r²SCAN predicts that TaWB₆ in P6₃/mmc, no. 194 has a mass density of 9.45 g/cm3, a cohesive energy of 7.04 eV per atom and a Fermi-level density of states of 0.21 per eV per atom.

r²SCAN gives V2O(PO4) in I41/amd a mass density of 3.94 g/cm3, an energy above the lowest-energy combination of other phases of -13 meV/atom, a cohesive energy of 5.91 eV per atom and a Fermi-level density of states of 0.13 per eV per atom.